Simulation summary

formula & symmetry & case & theory & remark & result \\
\hline
Ag$_{3}$AsS$_{4}$ & I$\bar{4}$2m, #121 & - & DFT (LDA) & doubtful & direction-averaged hole mass m$_{h}$ (harmonic mean) 0.874 m_e \\
BaAlGaB$_{2}$O$_{7}$ & R3, #146 & - & mTASK & doubtful & direction-averaged hole mass m$_{h}$ (harmonic mean) 6.630 m_e \\
MgPbBr4 & P2/m & - & r2SCAN+rVV10 & - & direction-averaged hole mass m$_{h}$ (harmonic mean) 0.848 m_e \\
LiN$_{3}$ & C2/m, #12 & - & DFT-r2SCAN & doubtful & direction-averaged hole mass m$_{h}$ (harmonic mean) 1.861 m_e \\
Bi2OS2 & C2/m & sheet, 2 layers & rVV10 & - & direction-averaged hole mass m$_{h}$ (harmonic mean) 1.112 m_e \\
CdAl4Sb2As2Se & Pm & - & DFT-r2SCAN & - & direction-averaged hole mass m$_{h}$ (harmonic mean) 0.265 m_e; median of the optical transition energies 4.440 eV \\
NiC$_{4}$N$_{2}$H$_{8}$O$_{4}$ & C2/m, #12 & two-dimensional (2D) nanosheet, layer count 2 & optPBE-vdW & - & direction-averaged hole mass m$_{h}$ (harmonic mean) 1.100 m_e; largest on-site spin moment 1.557 μ_B \\
BaSr$_{2}$TeS$_{2}$ & Cc, #9 & - & HSE12s & - & direction-averaged hole mass m$_{h}$ (harmonic mean) 0.538 m_e; VRH shear modulus G 25.58 GPa; polycrystalline Young's modulus (Hill) 63.67 GPa; highest zone-center phonon frequency of the computed cell 234.8 cm⁻¹; ΔH$_{mix}$ relative to BaSr$_{2}$S$_{3}$ (C2/c) and BaSr$_{2}$Te$_{3}$ (C2/c) 49.47 meV/atom; VRH Poisson's ratio 0.245 \\